NH$_{2}$/NH$_{3}$-terminated AlN(0001), with NH$_{2}$ on 3/4 and NH$_{3}$ on 1/4 of the topmost Al atoms, reaction N-H* + RuCpEt(CO)2 → N-Ru(C5H5)(CO)2* + C2H6 (RuCpEt(CO)2 = dicarbonyl(cyclopentadienyl)(ethyl)ruthenium), 1.00 nm² cell, gas at 10 Pa by transition-state theory on rev-vdW-DF2//r2SCAN+rVV10 (remark: this method missed its lab check on sticking probabilities; a lower path may exist; the polar slab has an unscreened field; with estimated vibrations) -> log10 of the site-normalised net rate (s⁻¹) at 150 °C, parallel reactions not considered -26.8, log10 of the site-normalised net rate (s⁻¹) at 250 °C, parallel reactions not considered -21.7, log10 of the site-normalised net rate (s⁻¹) at 350 °C, parallel reactions not considered -18.2, log10 of the site-normalised net rate (s⁻¹) at 450 °C, parallel reactions not considered -15.6